crystal; space group; system; method; remark; result
rock-salt YSb; Fm-3m; -; r2SCAN; -; density of states N(E) averaged over approximately E_F ± 0.2 eV 0.111 states/eV per atom
CsAsCl₆; No. 216; -; PET-OMat-S (machine-learned potential); -; "Voigt–Reuss–Hill shear modulus 1.39 GPa; E_VRH 3.79 GPa; C11 5.47 GPa; C12 4.07 GPa; C44 2.21 GPa; Poisson's ratio (Hill) 0.361"
PtRuP; No. 216; -; PET-OMat-S (machine-learned potential); -; "speed of sound (longitudinal, polycrystalline) 5.295 km/s; transverse sound velocity v_t of the polycrystalline aggregate 2.676 km/s; Debye temperature (elastic) 364.9 K"
Mg2GeO4; C2/m; -; LDA; -; effective mass of electrons 0.33 m_e
PtVHfS₆; No. 8; -; rVV10; -; bulk modulus 42 GPa
CsB₃S₅; No. 1; +3% uniaxial strain along [100]; PBEsol; -; "m_h* (harmonic average over directions) 1.927 m_e; total energy per atom referenced to zero strain 3.208 meV atom⁻¹; σ_uniaxial (tensile > 0) 1.522 GPa"
C₆H₁₆O₄P₂; No. 2; -; HSE06+D3; -; distance from carbon to the furthest atom in its first coordination sphere 1.095 Å
TaZrN₂; No. 51; -; HSE06; -; lowest ω_opt(Γ) (< 0 if imaginary) 100.7 1/cm
MgV2P2O10; C2/m; +2% uniaxial strain along [010]; HSE12s; -; magnetic moment per atom 0.13 μ_B/atom
C₆H₄BrNO; No. 14; at 2 GPa; LDA; doubtful; effective mass of electrons 5.24 m_e
GaIn₇Se₄S₄; No. 156; at 0.5 GPa; HSE06+D3; -; ΔV/V -2.088 %
MgCd5ZnTe7; R3m; -; r2SCAN; -; heat of formation -0.62 eV per atom
rhombohedral bismuth selenide; No. 166; +1% uniaxial strain along [11-20], other dimensions held; rev-vdW-DF2; -; "total energy per atom referenced to zero strain 0.696 meV atom⁻¹; σ_uniaxial (tensile > 0) 0.805 GPa"
CoVSi; No. 62; +5.4% shear strain between [100] and [010]; vdW-DF-cx; -; calculated energy band gap 0.00 eV
Nb₂MnS₄Se₂; No. 156; spins ferromagnetic; rev-vdW-DF2; -; "density of states N(E) averaged over approximately E_F ± 0.4 eV 0.695 states/eV per atom; spin polarization near the Fermi level -6.39 %; largest single-site spin moment (m_max) 2.554 μB"
GaCo₃Fe₂; No. 164; -; MACE-MPA-0 (machine-learned potential); -; lowest ω_opt(Γ) (< 0 if imaginary) 100.0 1/cm